Formula; Space group; Case; Functional; Remark; Ionization potential (IP) [eV]
Ca4GeS5; I4; (100) surface, 8.9 Å film; HLE16; -; 5.49
Ca2Hf3O8; C2/m; (100) surface, 15.7 Å film; PBEsol; -; 4.38
FrLuS2; R-3m; (11-20) surface, 4.0 Å film; r2SCAN; -; 5.13
AgMnSe2; R3m; (11-20) surface, 7.3 Å film; HISS; "not the ground state; doubtful: this k-mesh is coarse for a metal"; 5.65
ordered In0.25Al0.75As; P3m1; (11-20) surface, 8.2 Å film; HLE16; -; 6.59
ScTaS4; P2/m; nanosheet, 3 layers; LDA; -; 6.24
ZnSeF; C2; (100) surface, 13.6 Å film; HSEsol; -; 6.33
ordered GaSe0.5S0.5; R3m; nanosheet, 3 layers; r2SCAN+D3(BJ); doubtful; 6.03
SrO2; Immm; (100) surface, 10.5 Å film; r2SCAN+rVV10; -; 3.38
ZnAs2; P4_32_12; (001) surface, 19.3 Å film; HSEsol; -; 5.12
CdAt2; R-3m; nanosheet, 3 layers; HSE06+D3; -; 6.34
monoclinic LaTaO4; -; (001) surface, 7.6 Å film; PBEsol; -; 5.74
SbP5; P2_1/m; (001) surface, 10.8 Å film; r2SCAN; -; 4.99
Rb2NiH4; -; thin film exposing the (100) face, about 9 Å thick (on the ordered crystal's own axes), with F for the outermost H; HSE06; -; 5.34
NiS2; -; nanosheet; r2SCAN; -; 5.44
WSeTe; Pmmn; nanosheet, 1 layer; r2SCAN+rVV10; -; 5.03
Li2HfCl6; -; selenium-on-chlorine substitution (SeCl) in a sheet, 1 in 24; PBEsol; -; 6.48
ordered Mg0.5Hg0.5Se; I-42d; (110) surface, 8.5 Å film; r2SCAN; -; 6.11
BaAgSbSe3; P2_1/m; (010) surface, 10.6 Å film; optB88-vdW; -; 4.48
Si; P21/m; (010) surface, 5.8 Å film, hydrogen-capped; r2SCAN; -; 5.47
LaCuS2; Pnma; (100) surface, 21.5 Å film; r2SCAN; -; 5.06
Mg2Pb3S3Se2; R3m; (11-20) surface, 6.0 Å film; TASK; -; 4.54
α-CsReO4; I41/amd; (001) surface, 11.0 Å film; LDA; -; 7.58
InNbO3; R-3; nanosheet, 1 layer; r2SCAN; -; 5.88